Simulation summary

Ta4MoS3Se7 (Cm), Cl substituting for S (site 1 of 3), 1 in 9
functional: HSE06+D3(BJ)
energy of substitution: -0.49 eV

tetragonal GaGeMn (P4/nmm, tetragonal), Ga-site vanadium, 1 in 8
functional: r2SCAN+rVV10
remark: doubtful: it includes the strain energy of another functional's geometry
energy of substitution: -0.20 eV

A15 SnV₃, vanadium-site Ag, 1 in 24
functional: r2SCAN-L
remark: doubtful: it includes the strain energy of another functional's geometry
energy of substitution: 0.95 eV

tetragonal AgCd₂S₄Tl (I4̄2m, tetragonal), S-site Te, 1 in 16
functional: r2SCAN+D3(BJ)
energy of substitution: 0.66 eV

Nb6MnRh (Pm-3), Au substituting for Rh, 1 in 4
functional: PET-MAD-S 1.6 (machine-learned potential)
energy of substitution: 0.84 eV

SrAg2GeS4 (I222), Na substituting for Ag, 1 in 8
functional: r2SCAN+D3(BJ)
energy of substitution: -1.88 eV

orthorhombic GeSi₉Sn₂ (Pmm2, orthorhombic), Si-site Al (site 4 of 9), 1 in 36
functional: PET-OMAD-S (machine-learned potential)
energy of substitution: 0.42 eV

monoclinic Al₅Ti (C2/m, monoclinic), Al-site Ge (site 1 of 3), 1 in 30
functional: PET-MAD-S 1.6 (machine-learned potential)
energy of substitution: 0.19 eV